Computed values

compound, space group, theory, remark, result, experiment
K3Bi2(PO4)3, C2/c, r²SCAN, -, electronic part of the relative permittivity (εel) 3.23; min ω_opt(Γ) 42 1/cm; highest zone-centre vibrational frequency including the LO shift 1116 1/cm, -
BaBiI, P4/nmm, rev-vdW-DF2, -, density 6.79 g/cc; energy relative to competing phases -35 meV per atom; DOS at EF 0.18 per eV per atom, -
Zr5Ir3H, P63/mcm, "PBEsol, Reuss's bound at 300 K", -, PBEsol Reuss bulk modulus KR at 300 K 168.8 GPa, -
M-yttrium niobate, -, r²SCAN, -, maximum phonon frequency ω_max at the Gamma point (no NAC) 811 1/cm; position of the strongest Raman peak between 120 and 400 cm⁻¹ 325 1/cm; Raman efficiency of the most intense line between 120 and 400 cm⁻¹ 264.2 10⁻⁹ per cm and steradian; combined scattering efficiency of all Raman peaks from 120 to 400 cm⁻¹ (longitudinal optical phonons omitted) 749.4 10⁻⁹ per cm and steradian; fraction of the full spectrum's integrated Raman intensity due to the strongest line from 120 to 400 cm⁻¹ 21 %, "highest zone-centre phonon 815 cm⁻¹ (M fergusonite (monoclinic), powder, Raman-active modes only, Raman spectroscopy)"
ThCr2Si2-type SrCo2P2, -, r²SCAN, the magnetic order is undecided, magnetization M 0.2 μB per atom, -
CeRuRh, Imma, r²SCAN, -, density 10.72 g/cc; energy relative to competing phases 40 meV per atom; E_coh 5.74 eV atom⁻¹; DOS at EF 1.26 per eV per atom, -
SrTa2S4, Pmm2, r²SCAN, -, formation energy per atom -1.6 eV atom⁻¹, -
NaGaS2, I-42d, "r2SCAN, of the electrons alone, at long wavelengths", -, RI 2.068; double refraction 0.001, -